Relaxed structures from a DFT study of a neutral Pb atom on Si's site in clean Si(001)-2×1, strained by −1.5% in its plane

They can include metastable forms and reference structures, such as a clean host or a free molecule. Learned potentials proposed many of the starting structures, and made any amorphous part.

A slab (H32PbSi223), relaxed in r2SCAN+rVV10 with the first 64 atoms held:
256
Lattice="15.1441 0 0 0 15.1441 0 0 0 32.5" pbc="T T F"
H 1.122 1.893 6
H 2.664 1.893 6
H 4.908 1.893 6
H 6.45 1.893 6
H 8.694 1.893 6
H 10.236 1.893 6
H 12.48 1.893 6
H 14.022 1.893 6
H 1.122 5.679 6
H 2.664 5.679 6
H 4.908 5.679 6
H 6.45 5.679 6
H 8.694 5.679 6
H 10.236 5.679 6
H 12.48 5.679 6
H 14.022 5.679 6
H 1.122 9.465 6
H 2.664 9.465 6
H 4.908 9.465 6
H 6.45 9.465 6
H 8.694 9.465 6
H 10.236 9.465 6
H 12.48 9.465 6
H 14.022 9.465 6
H 1.122 13.251 6
H 2.664 13.251 6
H 4.908 13.251 6
H 6.45 13.251 6
H 8.694 13.251 6
H 10.236 13.251 6
H 12.48 13.251 6
H 14.022 13.251 6
Si 0 1.893 6.98
Si 3.786 1.893 6.98
Si 7.572 1.893 6.98
Si 11.358 1.893 6.98
Si 0 5.679 6.98
Si 3.786 5.679 6.98
Si 7.572 5.679 6.98
Si 11.358 5.679 6.98
Si 0 9.465 6.98
Si 3.786 9.465 6.98
Si 7.572 9.465 6.98
Si 11.358 9.465 6.98
Si 0 13.251 6.98
Si 3.786 13.251 6.98
Si 7.572 13.251 6.98
Si 11.358 13.251 6.98
Si 0 0 8.354
Si 3.786 0 8.354
Si 7.572 0 8.354
Si 11.358 0 8.354
Si 0 3.786 8.354
Si 3.786 3.786 8.354
Si 7.572 3.786 8.354
Si 11.358 3.786 8.354
Si 0 7.572 8.354
Si 3.786 7.572 8.354
Si 7.572 7.572 8.354
Si 11.358 7.572 8.354
Si 0 11.358 8.354
Si 3.786 11.358 8.354
Si 7.572 11.358 8.354
Si 11.358 11.358 8.354
Si 1.894 0 9.723
Si 5.679 0 9.729
Si 9.465 0 9.722
Si 13.251 0 9.729
Si 1.893 3.787 9.722
Si 5.679 3.786 9.729
Si 9.465 3.786 9.722
Si 13.251 3.786 9.729
Si 1.893 7.572 9.723
Si 5.679 7.571 9.729
Si 9.465 7.572 9.722
Si 13.251 7.571 9.73
Si 1.893 11.36 9.724
Si 5.679 11.358 9.73
Si 9.465 11.358 9.722
Si 13.251 11.358 9.73
Si 1.894 1.893 11.091
Si 5.68 1.893 11.104
Si 9.465 1.893 11.092
Si 13.25 1.893 11.105
Si 1.893 5.679 11.095
Si 5.68 5.678 11.106
Si 9.465 5.679 11.092
Si 13.25 5.678 11.107
Si 1.894 9.465 11.092
Si 5.68 9.465 11.105
Si 9.465 9.465 11.092
Si 13.251 9.465 11.106
Si 1.893 13.253 11.097
Si 5.68 13.251 11.106
Si 9.464 13.252 11.092
Si 13.249 13.251 11.106
Si 0.009 1.893 12.469
Si 3.78 1.893 12.471
Si 7.58 1.893 12.472
Si 11.349 1.894 12.473
Si 0.007 5.678 12.475
Si 3.779 5.678 12.474
Si 7.58 5.678 12.474
Si 11.349 5.679 12.474
Si 0.008 9.464 12.472
Si 3.78 9.465 12.472
Si 7.58 9.464 12.473
Si 11.35 9.466 12.474
Si 0.004 13.253 12.475
Si 3.781 13.251 12.476
Si 7.58 13.251 12.475
Si 11.348 13.253 12.473
Si 0.003 0.005 13.848
Si 3.774 0.003 13.847
Si 7.582 0.002 13.849
Si 11.338 0.002 13.847
Si 0.016 3.782 13.847
Si 3.779 3.784 13.847
Si 7.59 3.784 13.848
Si 11.347 3.786 13.848
Si 0.007 7.572 13.848
Si 3.771 7.573 13.847
Si 7.582 7.571 13.848
Si 11.339 7.572 13.847
Si 0.017 11.357 13.845
Si 3.782 11.355 13.848
Si 7.591 11.357 13.847
Si 11.348 11.36 13.846
Si 5.678 0.005 15.2
Si 13.239 0.017 15.199
Si 1.898 3.778 15.244
Si 5.686 3.783 15.197
Si 13.254 3.786 15.195
Si 1.889 7.568 15.244
Si 5.676 7.571 15.197
Si 9.46 7.571 15.25
Si 13.243 7.576 15.197
Si 1.9 11.354 15.244
Si 5.689 11.354 15.199
Si 9.47 11.358 15.249
Si 13.256 11.364 15.192
Si 1.888 15.138 15.239
Si 9.459 0.004 15.251
Si 9.469 3.786 15.251
Si 13.262 13.262 16.548
Si 1.886 1.881 16.625
Si 5.686 1.896 16.571
Si 9.462 1.896 16.642
Si 13.226 1.906 16.577
Si 1.893 5.671 16.625
Si 5.68 5.676 16.558
Si 9.464 5.679 16.636
Si 13.25 5.679 16.555
Si 1.891 9.46 16.627
Si 5.688 9.461 16.567
Si 9.467 9.465 16.635
Si 13.243 9.472 16.558
Si 1.904 13.248 16.627
Si 5.683 13.251 16.557
Si 9.467 13.254 16.631
Si 3.817 1.865 17.962
Si 7.541 1.901 17.992
Si 11.371 1.924 18.008
Si 15.098 1.888 17.961
Si 3.821 5.659 17.964
Si 7.531 5.676 17.973
Si 11.397 5.682 17.968
Si 15.108 5.677 17.961
Si 3.823 9.452 17.963
Si 7.545 9.458 17.984
Si 11.392 9.474 17.979
Si 15.102 9.468 17.959
Si 3.831 13.238 17.971
Si 7.536 13.251 17.969
Si 11.408 13.271 17.952
Si 15.119 13.254 17.958
Si 11.442 0.005 19.347
Si 3.798 3.755 19.328
Si 15.045 3.78 19.328
Si 3.861 7.554 19.33
Si 11.446 7.569 19.342
Si 15.102 7.574 19.328
Si 3.83 11.34 19.342
Si 7.501 11.361 19.347
Si 11.406 11.389 19.328
Si 15.076 11.363 19.33
Si 15.119 15.142 19.338
Si 7.493 3.8 19.371
Si 11.341 3.831 19.393
Si 7.555 7.559 19.358
Si 3.881 15.125 19.353
Si 7.545 15.14 19.351
Si 9.497 0.037 20.609
Si 1.844 3.765 20.588
Si 1.909 7.574 20.583
Si 9.515 7.595 20.619
Si 1.875 11.349 20.596
Si 9.458 11.435 20.588
Si 1.929 15.14 20.601
Si 9.393 3.922 20.704
Si 5.622 3.727 20.812
Si 13.213 3.79 20.821
Si 5.703 7.556 20.81
Si 13.285 7.566 20.827
Si 5.658 11.327 20.83
Si 13.238 11.371 20.807
Si 5.724 15.117 20.846
Si 13.292 15.139 20.82
Si 9.477 1.952 21.927
Si 1.814 5.672 21.907
Si 9.506 9.532 21.887
Si 1.905 13.242 21.943
Si 1.9 1.886 21.962
Si 1.908 9.456 21.952
Si 9.47 13.301 21.995
Si 9.441 5.819 22.139
Si 13.264 1.892 22.219
Si 5.52 5.637 22.158
Si 13.242 5.67 22.246
Si 5.697 9.424 22.239
Si 13.276 9.48 22.208
Si 13.263 13.249 22.239
Si 5.696 1.859 22.27
Si 5.696 13.209 22.254
Si 3.577 5.768 23.444
Si 7.745 9.447 23.41
Si 3.694 1.75 23.529
Si 7.737 1.818 23.482
Si 11.27 1.806 23.461
Si 0.098 1.998 23.508
Si 0.077 5.561 23.5
Si 3.702 9.315 23.511
Si 11.288 9.385 23.452
Si 0.109 9.578 23.498
Si 0.116 13.133 23.495
Si 3.691 13.328 23.499
Si 11.285 13.382 23.531
Si 11.308 5.816 23.586
Si 7.659 12.976 23.566
Pb 7.284 5.346 24.124
Si 2.762 3.747 24.234
Si 8.71 7.472 24.192
Si 0.981 7.565 24.237
Si 2.806 11.321 24.245
Si 10.381 11.367 24.227
Si 8.618 14.952 24.199
Si 0.996 15.138 24.245
Si 10.413 3.788 24.291
Si 10.808 0.032 25.005
Si 0.558 3.781 25.002
Si 3.195 7.528 24.992
Si 10.892 7.649 25.04
Si 8.179 11.177 24.998
Si 0.593 11.352 24.997
Si 3.206 15.106 25.005
Si 8.362 3.249 25.311

A slab (H32PbSi223), relaxed in r2SCAN+rVV10 with the first 64 atoms held:
256
Lattice="15.1441 0 0 0 15.1441 0 0 0 32.5" pbc="T T F"
H 1.122 1.893 6
H 2.664 1.893 6
H 4.908 1.893 6
H 6.45 1.893 6
H 8.694 1.893 6
H 10.236 1.893 6
H 12.48 1.893 6
H 14.022 1.893 6
H 1.122 5.679 6
H 2.664 5.679 6
H 4.908 5.679 6
H 6.45 5.679 6
H 8.694 5.679 6
H 10.236 5.679 6
H 12.48 5.679 6
H 14.022 5.679 6
H 1.122 9.465 6
H 2.664 9.465 6
H 4.908 9.465 6
H 6.45 9.465 6
H 8.694 9.465 6
H 10.236 9.465 6
H 12.48 9.465 6
H 14.022 9.465 6
H 1.122 13.251 6
H 2.664 13.251 6
H 4.908 13.251 6
H 6.45 13.251 6
H 8.694 13.251 6
H 10.236 13.251 6
H 12.48 13.251 6
H 14.022 13.251 6
Si 0 1.893 6.98
Si 3.786 1.893 6.98
Si 7.572 1.893 6.98
Si 11.358 1.893 6.98
Si 0 5.679 6.98
Si 3.786 5.679 6.98
Si 7.572 5.679 6.98
Si 11.358 5.679 6.98
Si 0 9.465 6.98
Si 3.786 9.465 6.98
Si 7.572 9.465 6.98
Si 11.358 9.465 6.98
Si 0 13.251 6.98
Si 3.786 13.251 6.98
Si 7.572 13.251 6.98
Si 11.358 13.251 6.98
Si 0 0 8.354
Si 3.786 0 8.354
Si 7.572 0 8.354
Si 11.358 0 8.354
Si 0 3.786 8.354
Si 3.786 3.786 8.354
Si 7.572 3.786 8.354
Si 11.358 3.786 8.354
Si 0 7.572 8.354
Si 3.786 7.572 8.354
Si 7.572 7.572 8.354
Si 11.358 7.572 8.354
Si 0 11.358 8.354
Si 3.786 11.358 8.354
Si 7.572 11.358 8.354
Si 11.358 11.358 8.354
Si 1.893 -0.001 9.723
Si 5.679 0 9.73
Si 9.465 0 9.722
Si 13.251 0 9.729
Si 1.893 3.787 9.723
Si 5.679 3.786 9.729
Si 9.465 3.786 9.722
Si 13.251 3.786 9.73
Si 1.893 7.572 9.722
Si 5.679 7.572 9.729
Si 9.465 7.572 9.722
Si 13.251 7.572 9.73
Si 1.893 11.359 9.724
Si 5.679 11.358 9.729
Si 9.465 11.358 9.722
Si 13.251 11.358 9.73
Si 1.894 1.893 11.092
Si 5.68 1.893 11.105
Si 9.466 1.893 11.092
Si 13.251 1.893 11.107
Si 1.893 5.679 11.094
Si 5.68 5.679 11.106
Si 9.465 5.679 11.092
Si 13.251 5.679 11.107
Si 1.894 9.465 11.092
Si 5.68 9.465 11.105
Si 9.465 9.465 11.092
Si 13.251 9.465 11.106
Si 1.891 13.251 11.097
Si 5.679 13.251 11.106
Si 9.464 13.251 11.092
Si 13.249 13.251 11.105
Si 0.009 1.894 12.473
Si 3.78 1.894 12.472
Si 7.581 1.893 12.473
Si 11.35 1.894 12.473
Si 0.007 5.679 12.475
Si 3.779 5.679 12.473
Si 7.581 5.679 12.473
Si 11.349 5.679 12.473
Si 0.008 9.464 12.472
Si 3.779 9.465 12.472
Si 7.581 9.464 12.473
Si 11.35 9.465 12.473
Si 0.003 13.251 12.476
Si 3.78 13.252 12.475
Si 7.58 13.251 12.474
Si 11.348 13.252 12.472
Si 0.008 0.002 13.849
Si 3.774 0.003 13.847
Si 7.583 0.001 13.848
Si 11.341 0.001 13.846
Si 0.015 3.786 13.849
Si 3.778 3.786 13.847
Si 7.591 3.786 13.847
Si 11.348 3.787 13.848
Si 0.008 7.573 13.85
Si 3.771 7.573 13.847
Si 7.582 7.572 13.848
Si 11.34 7.572 13.848
Si 0.012 11.355 13.848
Si 3.778 11.356 13.847
Si 7.59 11.356 13.847
Si 11.347 11.359 13.846
Si 5.679 0.003 15.199
Si 9.462 0.001 15.249
Si 13.243 0.008 15.196
Si 1.898 3.785 15.246
Si 5.686 3.785 15.194
Si 9.47 3.787 15.25
Si 13.253 3.788 15.198
Si 1.89 7.573 15.246
Si 5.676 7.572 15.197
Si 13.243 7.573 15.197
Si 1.896 11.359 15.243
Si 5.685 11.354 15.195
Si 9.47 11.357 15.248
Si 13.25 11.352 15.197
Si 1.892 15.141 15.243
Si 9.46 7.572 15.25
Si 13.263 13.253 16.548
Si 1.89 1.889 16.625
Si 5.687 1.897 16.565
Si 9.469 1.894 16.635
Si 13.238 1.899 16.567
Si 1.893 5.679 16.63
Si 5.681 5.676 16.559
Si 9.466 5.679 16.636
Si 13.247 5.681 16.562
Si 1.885 9.468 16.627
Si 5.681 9.463 16.564
Si 9.463 9.465 16.636
Si 13.232 9.461 16.568
Si 1.906 13.25 16.63
Si 5.685 13.248 16.557
Si 9.469 13.251 16.631
Si 3.821 1.882 17.961
Si 7.545 1.898 17.98
Si 11.385 1.909 17.992
Si 15.103 1.891 17.962
Si 3.824 5.677 17.967
Si 7.535 5.678 17.973
Si 11.394 5.681 17.978
Si 15.107 5.68 17.966
Si 3.816 9.472 17.961
Si 7.537 9.464 17.978
Si 11.378 9.45 17.994
Si 15.096 9.468 17.962
Si 3.836 13.244 17.974
Si 7.538 13.247 17.969
Si 11.41 13.255 17.953
Si 15.12 13.255 17.961
Si 15.122 0 19.338
Si 3.805 3.774 19.33
Si 15.05 3.782 19.333
Si 3.844 7.579 19.328
Si 7.536 7.568 19.35
Si 15.082 7.577 19.334
Si 11.411 11.37 19.332
Si 15.082 11.363 19.332
Si 3.88 15.139 19.344
Si 7.55 15.14 19.341
Si 11.455 15.139 19.335
Si 7.509 3.793 19.359
Si 11.372 3.809 19.376
Si 11.4 7.551 19.382
Si 3.841 11.352 19.355
Si 7.504 11.359 19.351
Si 1.85 3.772 20.59
Si 1.893 7.579 20.582
Si 1.88 11.354 20.601
Si 9.463 11.381 20.591
Si 1.934 15.142 20.599
Si 9.508 15.135 20.589
Si 9.424 3.841 20.675
Si 9.45 7.535 20.67
Si 13.297 0.002 20.821
Si 5.643 3.763 20.801
Si 13.224 3.791 20.833
Si 5.689 7.6 20.801
Si 13.263 7.564 20.838
Si 5.673 11.348 20.849
Si 13.245 11.369 20.809
Si 5.725 15.135 20.829
Si 9.573 1.885 21.921
Si 1.8 5.679 21.911
Si 1.91 9.459 21.95
Si 9.501 9.492 21.927
Si 1.915 13.249 21.948
Si 1.911 1.888 21.956
Si 9.492 13.258 21.97
Si 5.513 5.683 22.132
Si 9.45 5.692 22.135
Si 5.687 1.891 22.237
Si 13.265 1.889 22.234
Si 13.279 9.481 22.216
Si 13.278 13.251 22.231
Si 13.206 5.677 22.263
Si 5.715 9.45 22.271
Si 5.708 13.249 22.259
Si 7.732 1.826 23.434
Si 3.576 5.795 23.43
Si 3.703 1.772 23.523
Si 11.292 1.883 23.517
Si 0.11 2.001 23.503
Si 0.057 5.565 23.502
Si 3.7 9.334 23.508
Si 11.301 9.378 23.483
Si 0.116 9.578 23.5
Si 7.75 9.593 23.496
Si 0.125 13.139 23.5
Si 7.701 13.109 23.538
Si 3.703 13.354 23.507
Si 11.3 13.372 23.514
Si 11.255 5.683 23.609
Pb 7.25 5.64 24.141
Si 1.006 0.002 24.249
Si 2.775 3.774 24.225
Si 0.98 7.561 24.24
Si 2.816 11.345 24.246
Si 10.393 11.374 24.247
Si 8.718 15.055 24.233
Si 8.906 3.63 24.31
Si 8.813 7.702 24.313
Si 10.906 0.04 24.989
Si 11.078 3.739 25.009
Si 0.573 3.786 24.994
Si 3.198 7.543 24.991
Si 10.999 7.597 25.031
Si 8.186 11.345 25.032
Si 0.604 11.357 24.996
Si 3.219 15.131 25.009

A slab (H32PbSi223), relaxed in r2SCAN+rVV10 with the first 64 atoms held:
256
Lattice="15.1441 0 0 0 15.1441 0 0 0 32.5" pbc="T T F"
H 1.122 1.893 6
H 2.664 1.893 6
H 4.908 1.893 6
H 6.45 1.893 6
H 8.694 1.893 6
H 10.236 1.893 6
H 12.48 1.893 6
H 14.022 1.893 6
H 1.122 5.679 6
H 2.664 5.679 6
H 4.908 5.679 6
H 6.45 5.679 6
H 8.694 5.679 6
H 10.236 5.679 6
H 12.48 5.679 6
H 14.022 5.679 6
H 1.122 9.465 6
H 2.664 9.465 6
H 4.908 9.465 6
H 6.45 9.465 6
H 8.694 9.465 6
H 10.236 9.465 6
H 12.48 9.465 6
H 14.022 9.465 6
H 1.122 13.251 6
H 2.664 13.251 6
H 4.908 13.251 6
H 6.45 13.251 6
H 8.694 13.251 6
H 10.236 13.251 6
H 12.48 13.251 6
H 14.022 13.251 6
Si 0 1.893 6.98
Si 3.786 1.893 6.98
Si 7.572 1.893 6.98
Si 11.358 1.893 6.98
Si 0 5.679 6.98
Si 3.786 5.679 6.98
Si 7.572 5.679 6.98
Si 11.358 5.679 6.98
Si 0 9.465 6.98
Si 3.786 9.465 6.98
Si 7.572 9.465 6.98
Si 11.358 9.465 6.98
Si 0 13.251 6.98
Si 3.786 13.251 6.98
Si 7.572 13.251 6.98
Si 11.358 13.251 6.98
Si 0 0 8.354
Si 3.786 0 8.354
Si 7.572 0 8.354
Si 11.358 0 8.354
Si 0 3.786 8.354
Si 3.786 3.786 8.354
Si 7.572 3.786 8.354
Si 11.358 3.786 8.354
Si 0 7.572 8.354
Si 3.786 7.572 8.354
Si 7.572 7.572 8.354
Si 11.358 7.572 8.354
Si 0 11.358 8.354
Si 3.786 11.358 8.354
Si 7.572 11.358 8.354
Si 11.358 11.358 8.354
Si 1.893 0 9.723
Si 5.679 0 9.729
Si 9.465 0 9.723
Si 13.251 0.002 9.728
Si 1.893 3.786 9.723
Si 5.679 3.787 9.729
Si 9.465 3.786 9.723
Si 13.251 3.786 9.73
Si 1.893 7.572 9.723
Si 5.679 7.572 9.729
Si 9.465 7.572 9.723
Si 13.251 7.572 9.73
Si 1.893 11.358 9.723
Si 5.679 11.358 9.729
Si 9.465 11.358 9.723
Si 13.251 11.356 9.728
Si 1.893 1.893 11.093
Si 5.679 1.894 11.105
Si 9.465 1.893 11.093
Si 13.251 1.894 11.107
Si 1.893 5.679 11.094
Si 5.679 5.679 11.107
Si 9.465 5.679 11.094
Si 13.251 5.679 11.107
Si 1.893 9.465 11.093
Si 5.679 9.464 11.105
Si 9.465 9.465 11.093
Si 13.251 9.464 11.107
Si 1.893 13.251 11.094
Si 5.679 13.251 11.105
Si 9.465 13.251 11.094
Si 13.251 13.251 11.1
Si 0.008 1.893 12.474
Si 3.779 1.894 12.473
Si 7.579 1.893 12.473
Si 11.35 1.894 12.475
Si 0.007 5.679 12.474
Si 3.779 5.679 12.475
Si 7.579 5.679 12.475
Si 11.351 5.679 12.474
Si 0.008 9.464 12.475
Si 3.779 9.465 12.473
Si 7.579 9.464 12.473
Si 11.35 9.465 12.474
Si 0.003 13.25 12.47
Si 3.78 13.252 12.473
Si 7.579 13.251 12.473
Si 11.355 13.252 12.47
Si 3.771 0.001 13.847
Si 7.579 0 13.847
Si 11.345 -0.001 13.845
Si 0.017 3.786 13.85
Si 3.778 3.786 13.849
Si 7.588 3.785 13.848
Si 3.77 7.573 13.848
Si 7.58 7.572 13.849
Si 11.341 7.572 13.85
Si 0.013 11.359 13.846
Si 3.779 11.358 13.847
Si 7.587 11.357 13.847
Si 11.353 11.361 13.845
Si 0.005 15.142 13.845
Si 11.349 3.787 13.85
Si 0.009 7.571 13.85
Si 5.675 0.001 15.2
Si 13.247 0.005 15.2
Si 1.899 3.786 15.249
Si 5.684 3.784 15.199
Si 9.469 3.787 15.249
Si 13.256 3.786 15.2
Si 1.89 7.571 15.249
Si 5.674 7.574 15.198
Si 9.459 7.572 15.249
Si 13.246 7.572 15.2
Si 1.896 11.362 15.24
Si 5.684 11.357 15.2
Si 9.473 11.364 15.239
Si 13.256 11.353 15.2
Si 1.886 15.138 15.239
Si 9.462 15.14 15.24
Si 1.885 1.883 16.621
Si 5.679 1.894 16.567
Si 9.472 1.886 16.623
Si 13.251 1.898 16.571
Si 1.897 5.678 16.636
Si 5.679 5.679 16.561
Si 9.461 5.68 16.636
Si 13.251 5.679 16.564
Si 1.886 9.472 16.623
Si 5.679 9.464 16.567
Si 9.474 9.475 16.621
Si 13.252 9.46 16.571
Si 1.901 13.25 16.631
Si 5.679 13.251 16.564
Si 9.458 13.252 16.631
Si 13.251 13.251 16.556
Si 3.807 1.876 17.96
Si 7.549 1.886 17.963
Si 11.39 1.896 17.978
Si 15.111 1.898 17.977
Si 3.829 5.677 17.977
Si 7.53 5.681 17.977
Si 11.392 5.679 17.972
Si 15.11 5.679 17.972
Si 3.809 9.472 17.963
Si 7.551 9.482 17.96
Si 11.391 9.46 17.978
Si 15.113 9.462 17.978
Si 3.828 13.25 17.98
Si 15.112 13.249 17.959
Si 7.531 13.253 17.979
Si 11.39 13.253 17.959
Si 3.797 3.765 19.328
Si 7.51 3.774 19.336
Si 3.848 7.584 19.336
Si 7.561 7.593 19.328
Si 11.388 11.365 19.334
Si 15.072 11.363 19.341
Si 11.431 15.139 19.341
Si 15.114 15.138 19.334
Si 7.532 0.003 19.355
Si 11.38 3.793 19.354
Si 15.071 3.795 19.356
Si 11.431 7.563 19.356
Si 15.122 7.565 19.354
Si 3.826 11.355 19.355
Si 7.488 11.361 19.358
Si 3.87 15.141 19.358
Si 9.487 0.004 20.608
Si 1.868 3.794 20.632
Si 9.434 3.809 20.635
Si 1.924 7.549 20.635
Si 9.49 7.564 20.632
Si 1.871 11.354 20.608
Si 9.442 11.368 20.605
Si 1.916 15.134 20.605
Si 5.645 3.648 20.752
Si 13.219 3.789 20.825
Si 13.283 7.569 20.825
Si 5.713 7.71 20.752
Si 13.222 11.371 20.807
Si 13.281 15.131 20.807
Si 5.649 11.37 20.856
Si 5.709 15.132 20.856
Si 1.88 1.883 21.949
Si 9.478 9.475 21.949
Si 9.464 1.899 21.956
Si 1.865 5.67 22.025
Si 9.494 5.688 22.025
Si 1.894 9.459 21.956
Si 1.894 13.245 21.965
Si 9.465 13.257 21.965
Si 13.247 1.876 22.207
Si 13.251 5.679 22.247
Si 13.255 9.482 22.207
Si 13.251 13.251 22.238
Si 5.676 1.869 22.277
Si 5.682 9.489 22.277
Si 5.679 13.251 22.266
Pb 5.679 5.679 22.388
Si 3.646 1.833 23.514
Si 11.27 1.789 23.477
Si 0.075 1.968 23.484
Si 7.696 1.99 23.529
Si 0.053 5.54 23.547
Si 11.305 5.818 23.547
Si 3.662 9.368 23.529
Si 11.284 9.39 23.484
Si 7.712 9.525 23.514
Si 0.088 9.568 23.477
Si 0.094 13.117 23.512
Si 7.675 13.109 23.528
Si 3.684 13.393 23.528
Si 11.265 13.385 23.512
Si 7.875 5.513 23.758
Si 3.484 5.845 23.758
Si 2.777 11.388 24.245
Si 8.582 15.114 24.244
Si 10.446 3.79 24.294
Si 0.913 7.567 24.294
Si 10.381 11.38 24.251
Si 0.977 15.122 24.251
Si 2.665 3.784 24.355
Si 8.693 7.574 24.355
Si 3.184 0.036 25.01
Si 10.792 0.024 25.001
Si 0.441 3.723 25.03
Si 10.917 7.635 25.03
Si 0.568 11.333 25.001
Si 8.173 11.323 25.01
Si 8.281 3.666 25.146
Si 3.078 7.692 25.145
